Calculated properties

Compound & Space group & Functional & Magnetic moment [μB per atom] \\
\hline
TiCr2Te2S4 & Cm & rVV10 & 0.54 \\